Calculated properties

compound	symmetry	system	method	remark	result	measured
Mg₁₅Sb	P6̄m2	neutral V_Mg (site 2 of 5), 48-atom cell, Sb-rich	DFT-LDA	doubtful: it includes the strain energy of another functional's geometry	defect formation enthalpy ΔH_f 0.98 eV	-
V₄InAlC₂	P6̄m2	(112̄0) face, 5.9 Å film	HSEsol	doubtful: it includes the strain energy of another functional's geometry	surface energy per unit area 2.79 J m⁻²	-
WTiMo2Se8	Imm2	neutral Se vacancy (site 4 of 4), 24-atom cell	HISS	-	density of electronic states g(E) within roughly 0.4 eV on either side of the Fermi level 0.116 states/eV per atom	-
Rh3Si	I4/mcm	(101) surface, 10.8 Å film	MACE-MPA-0 (machine-learned potential)	-	surface energy per unit area 1.99 J m⁻²	-
Ti₂Ag	I4/mmm	Sn_Ti, 1 in 18	DFT-LDA	doubtful: it includes the strain energy of another functional's geometry	substitution energy E_sub -0.34 eV	-
ScNiP	Pnma	(010) face, 3.7 Å film	r²SCAN	-	density of electronic states g(E) within roughly 0.2 eV on either side of the Fermi level 0.640 states/eV per atom	-
C15 NbCr2	Fd-3m	Pd substituting for Cr, 1 in 16	r2SCAN+rVV10	-	density of electronic states g(E) within roughly 0.4 eV on either side of the Fermi level 1.033 states/eV per atom	-
GaAl₂As₃	Pmn2₁	(100) face, 4.0 Å film	r2SCAN+SOC	-	theoretical E_g^dir 2.315 eV	-
Au₈Ag₃Ga₂	Cmmm	(110) face, 13.9 Å film	PET-OMat-S (machine-learned potential)	-	surface energy per unit area 0.67 J m⁻²	-
RbLiSe	P4/nmm	neutral Li_Se, 24-atom cell	GGA-PBEsol	-	total spin magnetic moment of the cell 1.001 μB; max. atomic spin moment m_s 0.030 μB	-
ZrSnO4	Pmma	-	r²SCAN	-	volume per atom 12.5 Å³/atom	-
PdTeSe	P2₁/m	(010) face, 7.8 Å film	r2SCAN+SOC	-	electron work function 4.75 eV	-
NiSeS	-	N_S in a sheet, 12.5% N	DFT-LDA	-	electron work function 5.07 eV	-
cristobalite-like germanium diselenide	I4̄2d	-	HSE	-	theoretical max. energy gap near E_F 2.276 eV; theoretical E_gap (HOMO-LUMO) 2.276 eV	GeSe2 (amorphous): optical gap 2.2 eV (optical absorption)
Al7P6As	R3m	-	LC-ωPBE	-	theoretical max. energy gap near E_F 6.341 eV; theoretical E_gap (HOMO-LUMO) 6.341 eV	-
ZnMoN₂	P6₃/mmc	-	GGA-PBEsol	-	lowest zone-center optical phonon frequency (negative if imaginary) 67.28 1/cm	-